Formula, System, Theory, Remark, Result
a free-standing (110) film of 12 cation layers cut from monoclinic (P21/c) Hf0.5Zr0.5O2, "Hf and Zr in alternate planes, bare", r2SCAN+rVV10, not checked against measurements, "interplanar spacing of cation planes 1 and 2, indexed from the surface with the higher vacuum energy level 1.263 Å; interplanar spacing of cation planes 2 and 3, indexed from the surface with the higher vacuum energy level 2.261 Å; interplanar spacing of cation planes 3 and 4, indexed from the surface with the higher vacuum energy level 1.446 Å; interplanar spacing of cation planes 4 and 5, indexed from the surface with the higher vacuum energy level 2.145 Å; interplanar spacing of cation planes 5 and 6, indexed from the surface with the higher vacuum energy level 1.495 Å; interplanar spacing of cation planes 6 and 7, indexed from the surface with the higher vacuum energy level 2.124 Å"
freestanding (110)-oriented monoclinic ZrO2 (P21/c) thin film with a thickness of 8 cation layers, HF uptake: 3 per 39 Å² per face, r2SCAN+rVV10, not checked against measurements, "cation sublattice layer spacing L1–L2 (L1 at the surface, both faces averaged) 1.587 Å; cation sublattice layer spacing L2–L3 (L1 at the surface, both faces averaged) 2.069 Å; cation sublattice layer spacing L3–L4 (L1 at the surface, both faces averaged) 1.557 Å; cation sublattice layer spacing L4–L5 (L1 at the surface, both faces averaged) 2.092 Å"
"slab model of the orthorhombic Pca21 HfO2 (111) surface (free-standing, 2 cation layers)", "c is the polar axis, no adsorbates, in-plane lattice allowed to relax, areas and surface polarity labels refer to the as-cut slab", r2SCAN+rVV10, "not checked against measurements; the film left that phase as it relaxed, and what it became depends on the search", cation sublattice layer spacing L1–L2 (L1 at the positive face of the polarization P) 3.269 Å
isolated slab of 6 cation layers cleaved from bulk brookite TiO2 parallel to (001), "orientation referred to a 9.2 Å × 5.4 Å × 5.1 Å cell, in-plane strain ε_xx = ε_yy = -2%, uncovered faces", r2SCAN+rVV10, not checked against measurements, "cation sublattice layer spacing L1–L2 (L1 at the surface, both faces averaged) 2.542 Å; cation sublattice layer spacing L2–L3 (L1 at the surface, both faces averaged) 2.662 Å; cation sublattice layer spacing L3–L4 (L1 at the surface, both faces averaged) 2.606 Å"
a free-standing (110) film of 4 cation layers cut from rutile (P42/mnm) GeO2, "2×1 cell, with 2 × (O replaced by 2 F) on each face per 36 Å² cell", r2SCAN+rVV10, not checked against measurements, "cation sublattice layer spacing L1–L2 (L1 at the surface, both faces averaged) 3.122 Å; cation sublattice layer spacing L2–L3 (L1 at the surface, both faces averaged) 3.108 Å"
(010)-oriented freestanding β-Ga2O3 (C2/m) film 9 cation layers thick, "indexed with a = 12.2 Å, b = 3.0 Å, c = 5.8 Å, no adsorbates", r2SCAN+rVV10, not checked against measurements, "cation sublattice layer spacing L1–L2 (L1 at the surface, both faces averaged) 1.523 Å; cation sublattice layer spacing L2–L3 (L1 at the surface, both faces averaged) 1.515 Å; cation sublattice layer spacing L3–L4 (L1 at the surface, both faces averaged) 1.529 Å; cation sublattice layer spacing L4–L5 (L1 at the surface, both faces averaged) 1.519 Å"
"a free-standing (0001) film of 8 cation layers cut from α (corundum, R-3c) Al2O3", "indexed on a 4.8 × 4.8 × 13.0 Å cell, with 1 × (O replaced by 2 F) on each face per 20 Å² cell", r2SCAN+rVV10, not checked against measurements, "cation sublattice layer spacing L1–L2 (L1 at the surface, both faces averaged) 2.008 Å; cation sublattice layer spacing L2–L3 (L1 at the surface, both faces averaged) 2.221 Å; cation sublattice layer spacing L3–L4 (L1 at the surface, both faces averaged) 2.156 Å; cation sublattice layer spacing L4–L5 (L1 at the surface, both faces averaged) 2.158 Å"
"wurtzite ZnO (0001) slab model (space group P63mc, 4 cation layers, no substrate)", "2×2 supercell, 2 OH⁻ adsorbed on the positive surface and as many H⁺ on the negative surface per 36 Å² cell", r2SCAN+rVV10, not checked against measurements, cation sublattice layer spacing L1–L2 (L1 at the positive face of the polarization P) 2.623 Å; cation sublattice layer spacing L2–L3 (L1 at the positive face of the polarization P) 2.601 Å; cation sublattice layer spacing L3–L4 (L1 at the positive face of the polarization P) 2.614 Å